First-principles data

Sn4S7O in R3m by MACE-MPA-0 (machine-learned potential) → incompressibility 48 GPa
Y2Se2Te in Immm by PBEsol → incompressibility 41 GPa
AgIn$_2$BiTe$_2$ in I$\bar{4}$m2 by PBEsol → incompressibility 41 GPa
CdSnSb$_2$ in I$\bar{4}$2d by LDA → incompressibility 46 GPa
BaCoO$_3$ in Cmcm by CHGNet 0.3.0 (machine-learned potential) → incompressibility 40 GPa
Ta$_2$NiSi$_2$ in C2/m by MACE-MPA-0 (machine-learned potential) → incompressibility 233 GPa
AlIn3N4 in Amm2 by r2SCAN → incompressibility 142 GPa
Zn$_2$PAt in I$\bar{4}$2d by PET-MAD-S 1.6 (machine-learned potential) → incompressibility 43 GPa